DFT results

HSE06 (relaxed in HSE06) + transition-state theory with r2SCAN prefactors predicts that interstitial O in amorphous InGaZnO4 (cooled at 3 K/ps) (mean over sites) (remark: a learned potential made the glass; not checked against measurements; it may sooner change its charge at most sites; a lower hop is often missed) has a log₁₀ of the minimum-barrier O–O bond-hopping rate to another pair of O (per s), charge 0, at 100 °C of -4.6, a log₁₀ of the minimum-barrier O–O bond-hopping rate to another pair of O (per s), charge 0, at 250 °C of 0.5 and a log₁₀ of the minimum-barrier O–O bond-hopping rate to another pair of O (per s), charge 0, at 400 °C of 3.3. HSE06 (relaxed in HSE06) + transition-state theory with r2SCAN prefactors predicts that an O vacancy in amorphous In-Ga-Sn oxide (In:Ga:Sn = 4:1:1) (mean over sites) (remark: a learned potential made the glass; not checked against measurements; leaves out hops that are too fast for the theory, which lowers the mean) has a log10(k/s⁻¹) for the lowest-barrier vacancy jump at 100 °C, q = +2 of 3.3, a log10(k/s⁻¹) for the lowest-barrier vacancy jump at 250 °C, q = +2 of 6.1 and a log10(k/s⁻¹) for the lowest-barrier vacancy jump at 400 °C, q = +2 of 7.6. HSE06 + transition-state theory with r2SCAN prefactors predicts that an interstitial N2 molecule in amorphous In-Ga-Zn oxide (In:Ga:Zn = 2:2:1) (mean over sites beside voids) (remark: a learned potential made the glass; not checked against measurements; a lower hop is often missed; one hop doesn't show how mobile it is) has a lg of the lowest-barrier N2 hop rate in s⁻¹ at 100 °C and charge 0 of -4.3, a lg of the lowest-barrier N2 hop rate in s⁻¹ at 250 °C and charge 0 of 0.5 and a lg of the lowest-barrier N2 hop rate in s⁻¹ at 400 °C and charge 0 of 3.2. DD-PBE0 + transition-state theory with r2SCAN prefactors gives an O vacancy occupied by a single H atom in amorphous In-Al-Zn-O (In:Al:Zn = 3:1:2) (averaged over sites) (remark: a learned potential made the glass; not checked against measurements; in r2SCAN it would probably ionise first at some sites) a log10(k/s⁻¹) of the lowest-barrier metal-to-metal H hop at 100 °C, q = +1 of -5.1, a log10(k/s⁻¹) of the lowest-barrier metal-to-metal H hop at 250 °C, q = +1 of 0.2 and a log10(k/s⁻¹) of the lowest-barrier metal-to-metal H hop at 400 °C, q = +1 of 3.1.